{"compound": "calcium dichloride", "space_group": "R-3m", "system": "2D slab, 5L", "method": "rev-vdW-DF2", "cleavage energy Ecl [J/m2]": 0.2}
{"compound": "4H-ZnS", "space_group": "P63mc", "system": "(11-20) surface, 5.7 Å film", "method": "DFT (PBE)", "calculated smallest valence-to-conduction band gap at the same k-point [eV]": 3.176, "lab value": "bulk ZnS (4H, P63mc): band gap 3.85 eV"}
{"compound": "TiSiO4", "space_group": "Cmmm", "system": "N substituting for O (next to 1 Si and 2 Ti), 1 in 16", "method": "DFT (LDA)", "calculated max. energy gap near EF [eV]": 0.578, "calculated energy separation between the highest filled and lowest empty states [eV]": 0.000}
{"compound": "PtIr", "space_group": "R-3m", "method": "DFT (PBEsol)", "unit-cell parameter a [Å]": 2.747, "c lattice constant [Å]": 13.35, "mass per unit volume [g/cm³]": 22.12, "mean nearest-neighbour distance [Å]": 2.732, "minimum distance between any two atoms [Å]": 2.732}
{"compound": "MnNbSi2", "space_group": "P21", "method": "DFT (PBEsol)", "mean atomic volume [Å³ per atom]": 14}
{"compound": "ordered PbTe0.75S0.25", "space_group": "Pm-3m", "method": "PET-MAD-S 1.6 (machine-learned potential)", "mean atomic volume [Å³ per atom]": 33}
{"compound": "ordered Ta0.5Nb0.5Al3", "space_group": "C2/m", "system": "V_Al[0] defect (next to 8 Al, 3 Nb and 1 Ta), cell size N_atoms = 24", "method": "DFT (PBEsol)", "average displacement of first-nearest-neighbor atoms away from the defect site [Å]": -0.054, "displacement d_max of the most displaced host atom [Å]": 0.139}
{"compound": "ordered RuGa0.5Al0.5 (110) surface", "space_group": "P4/mmm", "system": "t_film = 4.2 Å", "method": "DFT (PBEsol)", "mean nearest-neighbour distance [Å]": 2.573, "z_max − z_min of the slab's atomic positions [Å]": 2.703, "minimum distance between any two atoms [Å]": 2.557}
{"compound": "Ga3Al3PAs5", "space_group": "P3m1", "system": "Si_As defect (site 5 of 5), sublattice concentration 1/20", "method": "DFT (LDA)", "unit-cell parameter a [Å]": 3.954, "c lattice constant [Å]": 19.38, "average distance from the dopant site to its 4 nearest neighbors [Å]": 2.368, "volumetric strain based on volume per atom [%]": -0.127}
{"compound": "LaBiAl2O6", "space_group": "I-42m", "method": "SevenNet-0 (machine-learned potential)", "Γ-point frequency of the computational cell's topmost phonon branch [cm^-1]": 720.7}
{"compound": "Ti2VPt", "space_group": "Fm-3m", "system": "v_Pt[0] defect, cell size N_atoms = 32", "method": "DFT (PBEsol)", "density of states within about 0.4 eV of the Fermi energy [states/eV per atom]": 1.030, "DOS spin polarization near EF [%]": -37.37, "net spin magnetic moment per cell [μ_B]": 9.839, "maximum site-projected spin moment [μ_B]": 1.522}
{"compound": "ordered Sn0.25Ge0.75", "space_group": "Fmm2", "method": "DFT (r2SCAN)", "unit-cell parameter a [Å]": 4.168, "b lattice parameter [Å]": 9.999, "c lattice constant [Å]": 10.46}
{"compound": "sodium tetrafluoroaurate(III)", "space_group": "I4/mcm", "system": "V_Au[0] defect, cell size N_atoms = 24", "method": "DFT (LDA)", "remark": "doubtful", "net spin magnetic moment per cell [μ_B]": 1.002}
{"compound": "molybdenum mononitride", "space_group": "P63/mmc", "method": "DFT (r2SCAN)", "density of states within about 0.2 eV of the Fermi energy [states/eV per atom]": 0.362}
{"compound": "Hf2TiCN2 (010) surface", "space_group": "Imm2", "system": "t_film = 11.3 Å", "method": "DFT (PBE)", "density of states within about 0.2 eV of the Fermi energy [states/eV per atom]": 0.364}
{"compound": "Zn3STe2 (11-20) surface", "space_group": "P3m1", "system": "t_film = 6.2 Å", "method": "rSCAN", "IP [eV]": 5.7}
{"compound": "Hf2ZrCN2", "space_group": "P3m1", "system": "V_Zr[0] defect, vs. pure elements, 24 atoms/cell", "method": "DFT (PBEsol)", "E_f [eV]": 5.0}
{"compound": "Ga4Sb3P", "space_group": "P-43m", "method": "DFT (r2SCAN)", "ΔEf [eV/atom]": -0.3}
{"compound": "indium(III) antimonide (110) surface", "system": "t_film = 9.2 Å", "method": "optB88-vdW", "IP [eV]": 4.6, "lab value": "ionisation energy 4.77 eV (single crystal, (110) face, 300 K, p-type, 5e14 cm-3, photoelectric emission)"}
{"compound": "GST-124", "space_group": "R3m", "system": "Ag_Ge defect, sublattice concentration 1/4", "method": "PET-OMat-S (machine-learned potential)", "remark": "doubtful: it includes the strain energy of another functional's geometry", "substitution energy E_sub [eV]": 0.2}
{"compound": "SnPb2HgSeTe3", "space_group": "Pm", "method": "HSEsol", "remark": "doubtful: it includes the strain energy of another functional's geometry", "mixing enthalpy with respect to Amm2 Pb3HgSeTe3 and Amm2 Sn3HgSeTe3 [meV atom⁻¹]": 3.292}
{"compound": "rutile germanium oxide (110) surface", "system": "t_film = 9.4 Å", "method": "r2SCAN+D3(BJ)-ATM", "IP [eV]": 8.0}
{"compound": "TiGe (0001) surface", "space_group": "P63/mmc", "system": "t_film = 12.7 Å", "method": "DFT (PBEsol)", "remark": "doubtful: it includes the strain energy of another functional's geometry", "surface energy σ [J/m2]": 1.4}
{"compound": "Y3ScO6", "space_group": "R3", "system": "Ca_Y defect (site 1 of 3), sublattice concentration 1/9", "method": "DFT (r2SCAN)", "net spin magnetic moment per cell [μ_B]": 1, "maximum site-projected spin moment [μ_B]": 0.184}